DFT (r2SCAN) gives NdRb₂P₅O₁₅ [Cc, no. 9] a bulk modulus of 59 GPa.